Simulation summary

With MS-B86bl, we obtain for Co$_{3}$MnNi$_{2}$Pt$_{2}$ (P$\bar{4}$m2) a magnetic moment per atom of 1.40 μB/atom. Calculations on y-O$_{7}$Si$_{2}$Y$_{2}$ (+4.5% shear strain between [001] and [010]) with DFT (r2SCAN) (remark: doubtful) yield a hole eff. mass (directional harmonic avg.) of 4.596 mₑ.